crystal & space group & case & method & heat of formation [eV/atom] & experimental value \\
\hline
Cu$_4$La$_3$Sn$_4$ & Immm, orthorhombic & - & r²SCAN & -0.58 & - \\
Li2ZnSiSe4 & Pmn21 & - & r2SCAN+rVV10 & -0.96 & - \\
CaGeN$_2$ & Pca2$_1$, orthorhombic & - & HSE & -0.67 & - \\
In$_3$Ir$_6$S$_4$Sb & P2/m, monoclinic & - & HSE & -0.45 & - \\
O$_2$Te & C2/c, monoclinic & - & r2SCAN+rVV10 & -1.08 & O2Te (P41212): formation enthalpy -77.3 kcal/mol (298 K) \\
F$_{32}$GeZn$_{15}$ & Cmmm, orthorhombic & spin polarization neglected & r2SCAN+rVV10 & -2.58 & - \\
Au$_3$Co$_2$Nb$_3$ & P2/m, monoclinic & - & r²SCAN & -0.03 & - \\
C$_6$LiTe$_2$Y & P2$_1$/m, monoclinic & - & r2SCAN+rVV10 & -0.56 & - \\